Simulation summary

formula  case  functional  remark  ΔG_RC relative to isolated reactants (T = 25 °C) [kJ/mol]  Gibbs free energy change for forming the intermediate adduct from the separated reactants at 25 °C [kJ/mol]  G_rel of transition state 2 (H transfer and B–O bond rupture, 25 °C, zero at the isolated reactants) [kJ/mol]  relative Gibbs energy of the post-reaction complex (25 °C, separated reactants as zero) [kJ/mol]
B–O bond breaking by H2PO4⁻(aq) in the B(OH)F-OSi(OH)3 cluster model of borosilicate glass  3 further explicit waters, etchant at 1 mol/L, associative path  PBE0-D3(BJ)/SMD//B3LYP-D4  this method missed its lab check  -4.1  -25.2  17.0  -13.4